First-principles data

Na₄Ag₂I₅Cl in C2/m by DFT-PBEsol → directionally averaged hole effective mass (harmonic mean) 0.653 m₀, shear modulus (VRH average) 8.40 GPa, isotropic Young's modulus in the Voigt–Reuss–Hill (VRH) scheme 22.18 GPa, highest Gamma-point phonon wavenumber of the calculated cell 176.3 cm⁻¹, ν_VRH 0.321, polycrystalline P-wave velocity 2.637 km s⁻¹